GGA-PBEsol predicts that Ta3Cu5 in P4/mmm has a ΔEf of 0.1 eV per atom.

PET-MAD-S 1.6 (machine-learned potential) gives trigonal W4Nb5 in P-3m1 a ΔEf of 0.0 eV per atom.

BEEF-vdW predicts that rhombohedral ordered Hg0.8Zn0.2Se in R-3m (remark: doubtful: it includes the strain energy of another functional's geometry) has a ΔEf of 0.0 eV per atom.

HSE predicts that Ba3Mg2Cu2Sb4 in P-3m1 has a ΔEf of -0.9 eV per atom.

GGA-PBEsol gives tetragonal BeCu2SnS4 in I-42m a ΔEf of -0.5 eV per atom.

HSE gives tetragonal La2Lu2Ge2O in I4/mmm a ΔEf of -1.5 eV per atom.

HSE predicts that ZnInGaO4 in Imma has a ΔEf of -1.7 eV per atom.

rev-vdW-DF2 predicts that cubic AsSb in Fm-3m has a ΔEf of 0.0 eV per atom.

r²SCAN gives triclinic LuSc5Se4S4 in P-1 a ΔEf of -2.1 eV per atom.

WC gives CdSn3S3Se in R3m (remark: doubtful: it includes the strain energy of another functional's geometry) a ΔEf of -0.5 eV per atom.

GGA-PBEsol predicts that trigonal Ta3WSi2C6 in P3m1 has a ΔEf of 0.2 eV per atom.

r²SCAN gives monoclinic K2H2Te in C2/c a ΔEf of -0.7 eV per atom.

GGA-PBEsol gives orthorhombic LaRuSi2 in Cmcm a ΔEf of -0.9 eV per atom.

r²SCAN gives tetragonal ordered Sc0.8Al0.2N in I4/m a ΔEf of -2.0 eV per atom.

r²SCAN gives tetragonal Sc2MnPt9 in I4/mmm (remark: not the ground state) a ΔEf of -0.9 eV per atom.

PET-MAD-S 1.6 (machine-learned potential) gives rhombohedral ordered Mg0.8Hg0.2Se in R-3m a ΔEf of -1.2 eV per atom.

RPA@r²SCAN gives cubic LaPt4Ag in F-43m a ΔEf of -0.7 eV per atom.

HSE predicts that hexagonal MoCoGaC in P6_3mc has a ΔEf of 0.0 eV per atom.

r²SCAN gives monoclinic Al5BNP3As2 in Pm a ΔEf of -0.5 eV per atom.

PET-MAD-S 1.6 (machine-learned potential) predicts that Hf2RuPdBi2 in I-42d has a ΔEf of -0.5 eV per atom.

r²SCAN gives orthorhombic Ca3Mn2CoRu3As6 in F222 (remark: doubtful: it includes the strain energy of another functional's geometry) a ΔEf of -0.6 eV per atom.

GGA-PBEsol gives cubic CoRu2Sb in Fm-3m a ΔEf of 0.1 eV per atom.

GGA-PBEsol gives monoclinic Sc3SbTe2 in C2/c a ΔEf of -1.1 eV per atom.

GGA-PBEsol predicts that tetragonal Ni9AuPb2 in P4/mmm has a ΔEf of 0.1 eV per atom.